{"formula": "MgZnTeSe", "sg": "R3m", "xc": "HSE06 hybrid DFT", "magnetic moment [μB per atom]": 0.00}
{"formula": "TlIn2Ga2O10As", "sg": "R-3, #148", "xc": "r2SCAN meta-GGA", "formation energy [eV per atom]": -1.57}
{"formula": "Sn7Ga31TcSb16AsTe8", "sg": "Cm, #8", "xc": "r2SCAN+rVV10", "density [g/cm³]": 5.52, "cohesive energy [eV/atom]": 3.16}
{"formula": "HfCaN2", "sg": "I4_1/amd, #141", "case": "(100) slab", "xc": "r2SCAN meta-GGA", "surface energy [J/m²]": 0.86}
{"formula": "WLa2O6", "sg": "P2_12_12_1, #19", "xc": "r2SCAN+U", "density [g/cm³]": 6.92, "energy above competing phases [meV/atom]": -44}
{"formula": "Cr2TiB4", "sg": "Immm, #71", "case": "non-spin-polarized", "xc": "r2SCAN meta-GGA", "formation energy [eV per atom]": -0.65}
{"formula": "Nb3O4N2", "sg": "I4/mcm, #140", "xc": "r2SCAN meta-GGA", "volume [Å³ per atom]": 12.4}
{"formula": "Ga2Cd2S5", "sg": "C2, #5", "xc": "r2SCAN meta-GGA", "density [g/cm³]": 4.12, "energy above competing phases [meV/atom]": 20, "cohesive energy [eV/atom]": 3.31}
{"formula": "TiTaS4", "sg": "Cc", "xc": "r2SCAN meta-GGA", "density [g/cm³]": 4.72, "energy above competing phases [meV/atom]": 41, "cohesive energy [eV/atom]": 5.36, "states at Fermi level [per eV per atom]": 0.42}
{"formula": "Ga5As3S3", "sg": "Pna2_1, #33", "xc": "r2SCAN+rVV10", "volume [Å³ per atom]": 22.5}
{"formula": "Ni(NO3)2", "sg": "R-3", "measured": "Ni(NO3)2 (phase not stated): formation enthalpy -101.5 kcal/mol (298 K)", "xc": "r2SCAN+U+rVV10", "formation energy [eV per atom]": -0.48}
{"formula": "Nb3Al4O14", "sg": "P-1, #2", "xc": "r2SCAN meta-GGA", "formation energy [eV per atom]": -2.96}